First-principles data

Task: estimate the PBEsol result for cobalt phosphoselenide (CoPSe) (Pmn21, #31).
Answer: bulk modulus 157 GPa

Task: estimate the r2SCAN result for TiCo2Pt (P4/mmm, #123) ((001) in-plane biaxial strain of -2.25%, no out-of-plane cell relaxation) (remark: doubtful).
Answer: density of states within about 0.2 eV of the Fermi level 0.517 states/eV per atom, mean Fermi velocity 3.151 10⁵ m/s, spin polarisation near the Fermi level -89.51 %, largest spin moment on one atom 1.355 μB, energy relative to the unstrained cell 21.92 meV/atom and mean in-plane stress, positive in tension -12.85 GPa

Q: What does r²SCAN+SOC give for AgGeSeS2 (C2/m, #12)?
A: The density of states within about 0.2 eV of the Fermi level is 0.592 states/eV per atom.

Task: estimate the HSE06 result for CaMgSbH (P4/nmm) (on the lattice of CaMgBiH) (remark: without LO-TO splitting).
Answer: top optical phonon 774 cm-1